DFT results

Crystal & Symmetry & Case & Method & Remark & Result \\
\hline
CaLaNi₄Ge₂(112̄0) surface & #187 & 4.1 Å thick & r2SCAN meta-GGA & - & surface energy 1.37 J/m2 \\
NiCu₂Al & #119 & - & r2SCAN meta-GGA & - & formation energy -0.28 eV/atom \\
Mg₇YZn₅ & #8 & neutral missing Mg atom (VMg) (next to 6 Mg, 2 Y and 4 Zn), 26-atom simulation cell, with respect to the elemental phases & r2SCAN-L & doubtful: it includes the strain energy of another functional's geometry & formation energy 0.83 eV \\
La₆ZnGa₅ & #71 & - & HSEsol & - & density of states within about 0.4 eV of the Fermi level 0.538 states/eV per atom \\
Cd4Zn3S5Te2 & R3m & neutral Te-on-Cd antisite (site 2 of 4), 42-atom cell, from the pure elements & HSE06 hybrid DFT & doubtful: it includes the strain energy of another functional's geometry & formation energy 3.34 eV \\
Mn3N & P-6m2 & (11-20) surface, 6.4 Å film & HSE06 hybrid DFT & doubtful: the result may owe much to the strain of another method's geometry & net magnetic moment 2.82 μB/atom \\
Mg₂CdZnSe₄(010) surface & #8 & 8.3 Å thick & DFT (PBEsol) & - & calculated band gap 2.21 eV \\
MgSc₂SnSi & #26 & - & PET-OMat-S (machine-learned potential) & - & bulk modulus 75 GPa \\
Fe3Ni2Pd3 & Cmmm & - & optPBE-vdW & - & density of states within about 0.4 eV of the Fermi level 0.852 states/eV per atom; spin polarisation near the Fermi level -56.44 %; largest spin moment on one atom 2.898 μB \\
TiAu₂Sn & #123 & neutral Ti antisite on the Au site (TiAu), 32-atom simulation cell, with respect to the elemental phases & r2SCAN meta-GGA & - & formation energy -0.50 eV \\
Co3Pd4Ni & P-6m2 & - & PBEsol+DMFT & - & largest lasting moment of a d shell in the paramagnet 1.812 μB; largest instantaneous moment of a d shell 2.011 μB \\
Ba₃Pt₄Sn₄ & #217 & - & r2SCAN meta-GGA & - & Poisson's ratio (Hill average) 0.412 \\